First-principles data

compound & case & method & remark & shift of the highest occupied level from its position in the polar Pca2_1 film, using anion alignment [eV] & ΔE$_{CBM}$ vs polar Pca21 film (anion alignment) [eV] \\
\hline
Al:ZrO$_{2}$ in the antipolar Pbca phase, 6.25 cation% Al, with compensating V_O on 1.56% of O sites & clamped to the polar phase's (001) plane at +1% biaxial strain, in its own lowest orientation, one quasi-random Zr30Al2O63 cell & HSE06 on r²SCAN+rVV10 geometries & not checked against measurements & 0.00 & 0.13 \\
antipolar orthorhombic Pbca ZrO$_{2}$ & clamped to the polar phase's (001) plane at -3% biaxial strain, in its own lowest orientation & HSE06 on r²SCAN+rVV10 geometries & not checked against measurements & -0.21 & -0.19 \\
nonpolar orthorhombic Pbcn polymorph of HfO$_{2}$ at an Ce cation fraction of 6.25% & clamped to the polar phase's (001) plane at +2% biaxial strain, in its own lowest orientation, one quasi-random Hf30Ce2O64 cell & HSE06 on r²SCAN+rVV10 geometries & not checked against measurements & -0.16 & -0.21 \\
Ba:ZrO$_{2}$ in the antipolar Pbca phase, 3.12 cation% Ba, with compensating V_O on 1.56% of O sites & clamped to the polar phase's (111) plane at +3% biaxial strain, in its own lowest orientation, one quasi-random Zr31BaO63 cell & HSE06 on r²SCAN+rVV10 geometries & not checked against measurements & -0.02 & -0.13 \\
vacancy-compensated Ca-doped Hf$_{0.5}$Zr$_{0.5}$O$_{2}$ (monoclinic, P21/c) with 3.12% Ca on cation sites and 1.56% vacancies on O sites & clamped to the polar phase's (111) plane at 0% biaxial strain, in its own lowest orientation, one quasi-random Zr16Hf15CaO63 cell & HSE06 on r²SCAN+rVV10 geometries & not checked against measurements; the monoclinic phase is strongly distorted & -0.09 & 0.17 \\
Hf$_{0.5}$Zr$_{0.5}$O$_{2}$:Sc (Pca2₁, 6.25% cation-site substitution, 1.56% of O sites vacant for charge balance) & clamped to the polar phase's (001) plane at +2% biaxial strain, in its own lowest orientation, one quasi-random Hf15Zr15Sc2O63 cell & HSE06 on r²SCAN+rVV10 geometries & not checked against measurements & -0.01 & 0.05 \\
ZrO$_{2}$ with the monoclinic P21/c structure and dual cation substitution by Y (6.25%) and Nb (6.25%) & clamped to the polar phase's (001) plane at -2% biaxial strain, in its own lowest orientation, one quasi-random Zr28Y2Nb2O64 cell & HSE06 on r²SCAN+rVV10 geometries & not checked against measurements & -0.12 & -0.08 \\
polar orthorhombic (Pca21) Hf0.5Zr0.5O2 with Ce on 6.25% of the cation sites & clamped to the polar phase's (001) plane at 0% biaxial strain, in its own lowest orientation, one quasi-random Hf15Zr15Ce2O64 cell & HSE06 on r²SCAN+rVV10 geometries & not checked against measurements & 0.00 & 0.00 \\
ZrO$_{2}$:Ti (Pca2₁, Ti on 6.25% of cation sites) & clamped to the polar phase's (111) plane at +2% biaxial strain, in its own lowest orientation, one quasi-random Zr30Ti2O64 cell & HSE06 on r²SCAN+rVV10 geometries & not checked against measurements & 0.00 & 0.00 \\
Ca:HfO$_{2}$ in the antipolar Pbca phase, 3.12 cation% Ca, with compensating V_O on 1.56% of O sites & clamped to the polar phase's (111) plane at -3% biaxial strain, in its own lowest orientation, one quasi-random Hf31CaO63 cell & HSE06 on r²SCAN+rVV10 geometries & not checked against measurements & -0.12 & 0.07 \\
antipolar orthorhombic (Pbca) HfO2 with Sr on 3.12% of the cation sites and compensating vacancies on 1.56% of the O sites & clamped to the polar phase's (001) plane at +3% biaxial strain, in its own lowest orientation, one quasi-random Hf31SrO63 cell & HSE06 on r²SCAN+rVV10 geometries & not checked against measurements & -0.14 & 0.52 \\
Hf$_{0.5}$Zr$_{0.5}$O$_{2}$:Ge (Pca2₁, Ge on 6.25% of cation sites) & clamped to the polar phase's (111) plane at -2% biaxial strain, in its own lowest orientation, one quasi-random Hf15Zr15Ge2O64 cell & HSE06 on r²SCAN+rVV10 geometries & not checked against measurements & 0.00 & 0.00 \\
Hf$_{0.5}$Zr$_{0.5}$O$_{2}$:Al (Pca2₁, 6.25% cation-site substitution, 1.56% of O sites vacant for charge balance) & clamped to the polar phase's (001) plane at -3% biaxial strain, in its own lowest orientation, one quasi-random Hf15Zr15Al2O63 cell & HSE06 on r²SCAN+rVV10 geometries & not checked against measurements & -0.18 & -0.32 \\
vacancy-compensated Mg-doped HfO$_{2}$ (monoclinic, P21/c) with 3.12% Mg on cation sites and 1.56% vacancies on O sites & clamped to the polar phase's (111) plane at +3% biaxial strain, in its own lowest orientation, one quasi-random Hf31MgO63 cell & HSE06 on r²SCAN+rVV10 geometries & not checked against measurements & -0.13 & -0.07 \\
P42/nmc-phase Hf$_{0.5}$Zr$_{0.5}$O$_{2}$ whose cation sites are 6.25% Gd and whose O sites are 1.56% vacant, the vacancies compensating the dopant & clamped to the polar phase's (111) plane at 0% biaxial strain, in its own lowest orientation, one quasi-random Hf15Zr15Gd2O63 cell & HSE06 on r²SCAN+rVV10 geometries & not checked against measurements; the tetragonal cell is distorted, and is tetragonal only on average; 4f levels left out & 0.04 & 0.69 \\
HfO$_{2}$:Ti (Pca2₁, Ti on 6.25% of cation sites) & clamped to the polar phase's (111) plane at -1% biaxial strain, in its own lowest orientation, one quasi-random Hf30Ti2O64 cell & HSE06 on r²SCAN+rVV10 geometries & not checked against measurements & 0.00 & 0.00 \\